PBE0 run on Ti3Mg2O8 (P-1) finished: computed E_gap = 5.3 eV
PBE0 run on K2PtH4 (P4/mmm) finished: computed E_gap = 3.0 eV